Task: estimate the r2SCAN result for AlH3 (space group Pnnm).
Answer: single-crystal elastic constant C11 97.2 GPa, single-crystal elastic constant C12 37.3 GPa, single-crystal elastic constant C13 9.1 GPa, single-crystal elastic constant C22 87.8 GPa, single-crystal elastic constant C23 9.8 GPa and single-crystal elastic constant C33 126 GPa